DFT results

RbScW$_2$O$_8$ (rubidium scandium tungsten oxide) (#164)
functional: DFT-HSE06
net magnetic moment: 0.00 μB/atom

BiSbSeS$_2$ (#156)
functional: r²SCAN+D4
net magnetic moment: 0.00 μB/atom